Computed values

When yttrium scandate [Pnma] (ion: Cu, by: interstitial, directions: 1) is calculated with a search for hops corrected in HSE06 (with a learned potential, which alone relaxed some or all structures), the HSE06-calculated migration energy E_m of Cu_i along the easiest route is 0.382 eV.